First-principles data

compound  case  theory  remark  result
amorphous multicomponent oxide with In, Ga and Zn cations in a mole ratio of 1:3:6  O atom (bonded to 1 In, 1 Ga and 2 Zn at 1.85 to 2.35 Å), defect-free, quenched sample 1  r2SCAN  such values missed their lab check; a learned potential made the glass  ¹⁷O QCC (C_Q) -2.78 MHz; quadrupole asymmetry parameter η 0.88
a-InGaZnO4 at a low density of 4.75 g/cm³  O atom (bonded to 2 In and 1 Ga; 3.24 Å from the defect) at an O vacancy holding one H (charge -1; as H on metal; the missing O was bonded to 2 In and 1 Zn; nearest metals In at 2.1 Å, In at 2.1 Å, Zn at 2.2 Å, Zn at 2.7 Å and Zn at 3.6 Å)  LAK on r2SCAN geometries  such values missed their lab check; a learned potential made the glass; metals trap two of the electrons, and in HSE06 such forms are almost never as stable as charge +1  ¹⁷O QCC (C_Q) 5.55 MHz
amorphous multicomponent oxide with In, Ga and Zn cations in a mole ratio of 1:2:1  O atom (bonded to 1 In and 2 Ga at 1.85 to 2.10 Å) (the lower in coupling of 2 such), defect-free, quenched sample 2  LAK on r2SCAN geometries  such values missed their lab check; a learned potential made the glass  ¹⁷O QCC (C_Q) 4.09 MHz
amorphous In-Ga-Zn oxide (In:Ga:Zn = 2:2:1)  O atom (bonded to 1 In, 2 Ga and 1 Zn; 3.75 Å from the defect) at interstitial H (charge +1; as a hydroxyl; nearest metals Zn at 2.4 Å, Zn at 2.4 Å, In at 2.7 Å, In at 3.4 Å and Ga at 3.5 Å)  r2SCAN  such values missed their lab check; a learned potential made the glass  ¹⁷O QCC (C_Q) 2.90 MHz; quadrupole asymmetry parameter η 0.75
amorphous multicomponent oxide with In, Ga and Zn cations in a mole ratio of 1:4:1  O atom (bonded to 2 Ga and 1 Zn at 1.84 to 2.06 Å), defect-free, quenched sample 1  r2SCAN with semicore states  such values missed their lab check; a learned potential made the glass  ¹⁷O QCC (C_Q) 6.05 MHz
amorphous oxide of In and Ga in the atomic ratio 1:1  O atom (bonded to 1 In and 2 Ga at 1.82 to 2.20 Å), defect-free, quenched sample 2  r2SCAN with semicore states  such values missed their lab check; a learned potential made the glass  ¹⁷O QCC (C_Q) 4.27 MHz
amorphous oxide of In and Zn in the atomic ratio 5:1  O atom (bonded to 3 In and 1 Zn; to 2 In and 1 Zn without the defect; 3.54 Å from the defect) at an O vacancy (charge +2; the missing O was bonded to 4 In; nearest metals In at 2.3 Å, In at 2.5 Å, In at 2.6 Å, In at 2.7 Å and Zn at 3.2 Å)  r2SCAN  such values missed their lab check; a learned potential made the glass  ¹⁷O QCC (C_Q) 3.93 MHz; quadrupole asymmetry parameter η 0.78
amorphous multicomponent oxide with In, Ga and Zn cations in a mole ratio of 1:3:2  O atom (bonded to 1 In and 2 Ga; 2.35 Å from the defect) at interstitial H (charge +1; as a hydroxyl; nearest metals Ga at 2.3 Å, Zn at 2.7 Å, In at 2.7 Å, Ga at 2.9 Å and In at 2.9 Å)  HSE06 on r2SCAN geometries  such values missed their lab check; a learned potential made the glass  ¹⁷O QCC (C_Q) 5.19 MHz
amorphous multicomponent oxide with In, Ga and Zn cations in a mole ratio of 3:1:1  O atom (bonded to 2 In and 2 Ga at 1.83 to 2.38 Å), defect-free, quenched sample 1  r2SCAN  such values missed their lab check; a learned potential made the glass  ¹⁷O QCC (C_Q) 2.04 MHz; quadrupole asymmetry parameter η 0.80
amorphous In-Ga oxide (In:Ga = 3:1)  O atom (bonded to 3 In and 1 Ga; 2.87 Å from the defect) at interstitial H (charge -1; as a hydroxyl; nearest metals In at 2.7 Å, In at 2.7 Å, In at 2.7 Å, Ga at 2.8 Å and In at 3.2 Å)  LAK on r2SCAN geometries  such values missed their lab check; a learned potential made the glass; metals trap two of the electrons, and in HSE06 such forms are almost never as stable as charge +1; includes a lasting rearrangement of the glass  ¹⁷O QCC (C_Q) 3.11 MHz
amorphous oxide of In and Ga in the atomic ratio 2:1  O atom (bonded to 1 In and 2 Ga; 3.62 Å from the defect) at interstitial H (charge -1; as a hydroxyl; nearest metals Ga at 2.4 Å, In at 2.4 Å, Ga at 2.4 Å, In at 2.7 Å and Ga at 2.7 Å)  r2SCAN  such values missed their lab check; a learned potential made the glass; the structure isn't a minimum in HSE06; metals trap two of the electrons, and in HSE06 such forms are almost never as stable as charge +1  ¹⁷O QCC (C_Q) 5.92 MHz; quadrupole asymmetry parameter η 0.14
amorphous multicomponent oxide with In, Ga and Zn cations in a mole ratio of 1:1:4  O atom (bonded to 3 In and 1 Zn; 2.84 Å from the defect) at an O vacancy (charge +2; the missing O was bonded to 1 In, 1 Ga and 2 Zn; nearest metals Zn at 1.7 Å, Zn at 2.1 Å, Ga at 2.3 Å, In at 2.7 Å and Zn at 3.1 Å)  LAK on r2SCAN geometries  such values missed their lab check; a learned potential made the glass  ¹⁷O QCC (C_Q) 2.06 MHz